formula; case; functional; remark; molecular E_ads, negative for exothermic adsorption [eV]
amorphous SiO2 with 4.1×10¹⁴ OH/cm²; "tricarbonyl(2,3-dimethylbutadiene)ruthenium adsorbed on a full inhibitor layer of (dimethylamino)trimethylsilane (bound by SiMe3(NMe2) + H* → SiC3H9* + C2H7N; 2.8 per nm²), less one molecule per cell,, 1.45 nm² cell"; HSE06-D3(BJ)//r2SCAN+rVV10; "not checked against measurements; one patch of a glass that a learned potential made; the slab has a lower form"; -0.70